First-principles data

LDA run on Na2Li2TiO4 (space group C2/m) (remark: doubtful) finished: harmonic mean of the directional hole effective masses = 1.239 mₑ
LDA run on lutetium scandium oxide LuSc3O6 (space group R-3) (remark: doubtful) finished: harmonic mean of the directional hole effective masses = 1.195 mₑ
r²SCAN run on MgPbC4N4S4 (space group I-4) (remark: doubtful) finished: harmonic mean of the directional hole effective masses = 2.120 mₑ
PBEsol+D3(BJ) run on beryllium cadmium selenide BeCd4Se5 (space group I-4) finished: harmonic mean of the directional hole effective masses = 0.210 mₑ
r2SCAN+rVV10 run on Pt3S4TeSe (space group Cm) (remark: doubtful: the gap is so narrow that the bands may be inverted) finished: harmonic mean of the directional hole effective masses = 0.342 mₑ
GGA-PBEsol run on SrAg2SiS4 (space group I222) finished: harmonic mean of the directional hole effective masses = 0.373 mₑ, shear modulus (VRH average) = 19.36 GPa, Young's modulus (Voigt–Reuss–Hill average) = 51.95 GPa, Poisson's ratio (Voigt–Reuss–Hill average) = 0.341, isotropic aggregate VP = 4.221 km/s
r²SCAN run on potassium lanthanum tin fluoride KLaSnF6 (space group P3) finished: harmonic mean of the directional hole effective masses = 2.565 mₑ, shear modulus (VRH average) = 20.90 GPa, Young's modulus (Voigt–Reuss–Hill average) = 55.07 GPa, elastic stiffness coefficient c11 = 70.00 GPa, elastic stiffness coefficient c12 = 38.95 GPa
r2SCAN+rVV10+SOC run on Ag2Al2SSe3 (space group C2) (remark: doubtful) finished: harmonic mean of the directional hole effective masses = 0.571 mₑ
HISS+SOC run on barium tin vanadium oxide BaSnV2O8 (space group P-3m1) (remark: doubtful) finished: harmonic mean of the directional hole effective masses = 1.917 mₑ
GGA-PBEsol run on Cd2HgBeS4 (space group R3m) finished: harmonic mean of the directional hole effective masses = 0.323 mₑ
r²SCAN run on lead mercury zinc oxide Pb2HgZn3O6 (space group P3m1) finished: harmonic mean of the directional hole effective masses = 3.359 mₑ
r2SCAN+D3(BJ)-ATM+SOC run on CsLuSeTe (space group R3m) finished: harmonic mean of the directional hole effective masses = 0.342 mₑ